DFT results

Formula & Space group & System & Theory & Remark & Isotropic hyperfine parameter a(⁶⁹Ga) [MHz] & ⁶⁹Ga anisotropic hyperfine parameter b (A∥ = a + 2b) [MHz] \\
\hline
wurtzite GaN & P63mc & Cd on Ga's site next to Fe on Ga's site, charge -1, spin 5/2, about Cs symmetry, nucleus: Ga with 4 N at 1.90 to 1.95 Å, 3.24 Å from the atom with the most spin, mean of 2 alike & r2SCAN on HSE06 geometries & the isotropic part lacks core polarization; in a test radical the isotropic part was over 25% off the all-electron value & 6.96 & 0.89 \\